DFT results

At the PET-OMat-S (machine-learned potential) level, Fe3 Ni5 [#166] ((0001) plane strained biaxially by +0.8%) shows a strain energy per atom of 1.652 meV/atom and an average in-plane stress (tensile positive) of 2.907 GPa.

At the SevenNet-l3i5 (machine-learned potential) level, Ag1 Al2 Cu1 S4 [#121] ((001) plane strained biaxially by +1%) shows a strain energy per atom of 0.980 meV/atom and an average in-plane stress (tensile positive) of 0.777 GPa.